Computed values

With HSE06 on r2SCAN geometries, we obtain for a Ga atom (bonded to 5 O; 3.09 Å from the defect) at interstitial H (charge -1; as H on metal; nearest metals Ga at 1.6 Å, In at 2.0 Å, Ga at 2.9 Å, Ga at 3.1 Å and Ga at 3.1 Å) in amorphous InGaZnO4 of low density (5.24 g/cm³) (remark: such values missed their lab check; a learned potential made the glass; usually not the lowest form at this charge) a nuclear quadrupole coupling constant C_Q of ⁷¹Ga of 18.0 MHz.